| Crystal | Space group | Method | CBM effective mass [m₀] |
|---|---|---|---|
| HfZrTi2O8 | Cm | DFT-r2SCAN | 0.94 |
| 9R-BaGeO₃ | - | TASK | 0.38 |